Simulation summary

Calculations on GaN in P6₃mc (hexagonal wurtzite, compressive loading parallel to [10-10], cell otherwise free to deform) with r2SCAN yield a transverse strain (along [-12-10], at 0.8% compressive strain) of 0.3 %, a transverse strain (along [-12-10], at 2% compressive strain) of 0.7 %, a transverse strain (along [-12-10], at 4% compressive strain) of 1.5 %, a transverse strain (along [-12-10], at 6% compressive strain) of 2.4 %, a transverse strain (along [-12-10], at 8% compressive strain) of 3.4 % and a transverse strain (along [-12-10], at 10% compressive strain) of 4.5 %. With r2SCAN, we obtain for GaAs in F-43m (compression ∥ [100], all other σij = 0) a transverse strain (perpendicular to the load and to [010], at 0.8% compressive strain) of 0.2 %, a transverse strain (perpendicular to the load and to [010], at 2% compressive strain) of 0.6 %, a transverse strain (perpendicular to the load and to [010], at 4% compressive strain) of 1.3 %, a transverse strain (perpendicular to the load and to [010], at 6% compressive strain) of 2.0 %, a transverse strain (perpendicular to the load and to [010], at 8% compressive strain) of 2.8 % and a transverse strain (perpendicular to the load and to [010], at 10% compressive strain) of 3.6 %. With r2SCAN, we obtain for AlRu in Pm-3m (pulled along [111] under a steady isostatic pressure of 4 GPa, otherwise free to deform, stress and strain zeroed after pressurization) (remark: run without spin, though a magnetic state lies lower at the highest stress) a transverse strain (perpendicular to the load and to [1-10], at 1% tensile strain) of -0.3 %, a transverse strain (perpendicular to the load and to [1-10], at 2.5% tensile strain) of -0.6 %, a transverse strain (perpendicular to the load and to [1-10], at 5% tensile strain) of -1.2 %, a transverse strain (perpendicular to the load and to [1-10], at 7.5% tensile strain) of -1.9 %, a transverse strain (perpendicular to the load and to [1-10], at 10% tensile strain) of -2.4 % and a transverse strain (perpendicular to the load and to [1-10], at 12.5% tensile strain) of -3.1 %. Calculations on Cu in Fm-3m (pulled along [111] under a steady isostatic pressure of 4 GPa, otherwise free to deform, stress and strain zeroed after pressurization) with r2SCAN (remark: past the first instability in r2SCAN) yield a transverse strain (along [1-10], at 22.5% tensile strain) of -3.1 %, a transverse strain (along [1-10], at 25% tensile strain) of -3.3 %, a transverse strain (along [1-10], at 27.5% tensile strain) of -3.5 % and a transverse strain (along [1-10], at 30% tensile strain) of -3.7 %. With r2SCAN, we obtain for Al in Fm-3m (under a constant hydrostatic pressure of 4 GPa, in tension along [111], other stresses relaxed, stress and strain counted from the hydrostatic state) (remark: past the first instability in r2SCAN) a transverse strain (perpendicular to the load and to [1-10], at 17.5% tensile strain) of -2.8 %, a transverse strain (perpendicular to the load and to [1-10], at 20% tensile strain) of -3.0 %, a transverse strain (perpendicular to the load and to [1-10], at 22.5% tensile strain) of -3.2 %, a transverse strain (perpendicular to the load and to [1-10], at 25% tensile strain) of -3.4 %, a transverse strain (perpendicular to the load and to [1-10], at 27.5% tensile strain) of -3.5 % and a transverse strain (perpendicular to the load and to [1-10], at 30% tensile strain) of -3.7 %. With r2SCAN, we obtain for Ir in Fm-3m (pulled along [111] under a steady isostatic pressure of 4 GPa, otherwise free to deform, stress and strain zeroed after pressurization) (remark: past the first instability in r2SCAN) a transverse strain (perpendicular to the load and to [1-10], at 10% tensile strain) of -1.5 %, a transverse strain (perpendicular to the load and to [1-10], at 12.5% tensile strain) of -1.9 %, a transverse strain (perpendicular to the load and to [1-10], at 15% tensile strain) of -2.2 %, a transverse strain (perpendicular to the load and to [1-10], at 17.5% tensile strain) of -2.6 %, a transverse strain (perpendicular to the load and to [1-10], at 20% tensile strain) of -2.9 % and a transverse strain (perpendicular to the load and to [1-10], at 22.5% tensile strain) of -3.1 %. With r2SCAN, we obtain for CoSi₂ in Fm-3m (fluorite, under uniaxial compressive stress in the [111] direction) a transverse strain (perpendicular to the load and to [1-10], at 0.8% compressive strain) of 0.2 %, a transverse strain (perpendicular to the load and to [1-10], at 2% compressive strain) of 0.6 %, a transverse strain (perpendicular to the load and to [1-10], at 4% compressive strain) of 1.1 % and a transverse strain (perpendicular to the load and to [1-10], at 6% compressive strain) of 1.7 %. Calculations on W in Im-3m (constant hydrostatic P = −2 GPa, tension ∥ [100], other σij relaxed, σ and ε referenced to the state under P alone) with r2SCAN yield a transverse strain (perpendicular to the load and to [010], at 1% tensile strain) of -0.3 %, a transverse strain (perpendicular to the load and to [010], at 2.5% tensile strain) of -0.6 %, a transverse strain (perpendicular to the load and to [010], at 5% tensile strain) of -1.3 %, a transverse strain (perpendicular to the load and to [010], at 7.5% tensile strain) of -2.0 %, a transverse strain (perpendicular to the load and to [010], at 10% tensile strain) of -2.7 % and a transverse strain (perpendicular to the load and to [010], at 12.5% tensile strain) of -3.5 %. With r2SCAN, we obtain for an ordered substitutional alloy with Pb occupying 1/16 of the Si sites in Si in Fd-3m (cell formula Si₁₅Pb, SG F-43m, charge 0, tensile axis [111], other σij = 0) a transverse strain (along [1-10], at 15% tensile strain) of -1.7 %, a transverse strain (along [1-10], at 16.5% tensile strain) of -1.9 %, a transverse strain (along [1-10], at 17.5% tensile strain) of -2.0 %, a transverse strain (along [1-10], at 18.8% tensile strain) of -2.2 % and a transverse strain (along [1-10], at 20% tensile strain) of -2.3 %. Calculations on Mo in Im-3m (under [111] uniaxial tensile stress) with r2SCAN yield a transverse strain (along [1-10], at 15% tensile strain) of -4.3 %, a transverse strain (along [1-10], at 17.5% tensile strain) of -4.8 % and a transverse strain (along [1-10], at 20% tensile strain) of -5.4 %. Calculations on AlNi in Pm-3m (pulled along [111] under a steady isostatic pressure of 4 GPa, otherwise free to deform, stress and strain zeroed after pressurization) with r2SCAN yield a transverse strain (along [1-10], at 1% tensile strain) of -0.2 %, a transverse strain (along [1-10], at 2.5% tensile strain) of -0.5 %, a transverse strain (along [1-10], at 5% tensile strain) of -1.0 %, a transverse strain (along [1-10], at 7.5% tensile strain) of -1.5 %, a transverse strain (along [1-10], at 10% tensile strain) of -2.0 % and a transverse strain (along [1-10], at 12.5% tensile strain) of -2.5 %. With r2SCAN, we obtain for AlN in P6₃mc (WZ structure, constant hydrostatic P = 8 GPa, tension ∥ [2-1-10], other σij relaxed, σ and ε referenced to the hydrostatic state at P) a transverse strain (along [0001], at 1% tensile strain) of -0.2 %, a transverse strain (along [0001], at 2.5% tensile strain) of -0.6 %, a transverse strain (along [0001], at 5% tensile strain) of -1.3 %, a transverse strain (along [0001], at 7.5% tensile strain) of -2.0 %, a transverse strain (along [0001], at 10% tensile strain) of -2.9 % and a transverse strain (along [0001], at 12.5% tensile strain) of -4.1 %. With r2SCAN, we obtain for Rh in Fm-3m (compression ∥ [111], all other σij = 0) (remark: run without spin, though a magnetic state lies lower at the highest stress; past the first instability in r2SCAN) a transverse strain (perpendicular to the load and to [1-10], at 17% compressive strain) of 9.7 % and a transverse strain (perpendicular to the load and to [1-10], at 18% compressive strain) of 11.9 %. With r2SCAN, we obtain for WC in P-6m2 (WC-type structure, in tension along [2-1-10], other stresses relaxed) a transverse strain (along [0001], at 30% tensile strain) of -3.0 %. With r2SCAN, we obtain for SiC in P63mc (4H polytype, in compression along [2-1-10], other stresses relaxed) (remark: past the first instability in r2SCAN) a transverse strain (along [0001], at 18% compressive strain) of 1.0 %, a transverse strain (along [0001], at 20% compressive strain) of 1.8 %, a transverse strain (along [0001], at 21% compressive strain) of 2.3 % and a transverse strain (along [0001], at 22% compressive strain) of 3.5 %. Calculations on Ta in Im-3m (constant hydrostatic P = −2 GPa, tension ∥ [100], other σij relaxed, σ and ε referenced to the state under P alone) with r2SCAN yield a transverse strain (perpendicular to the load and to [010], at 1% tensile strain) of -0.4 %, a transverse strain (perpendicular to the load and to [010], at 2.5% tensile strain) of -0.9 %, a transverse strain (perpendicular to the load and to [010], at 5% tensile strain) of -1.8 %, a transverse strain (perpendicular to the load and to [010], at 7.5% tensile strain) of -2.6 %, a transverse strain (perpendicular to the load and to [010], at 10% tensile strain) of -3.4 % and a transverse strain (perpendicular to the load and to [010], at 12.5% tensile strain) of -4.2 %.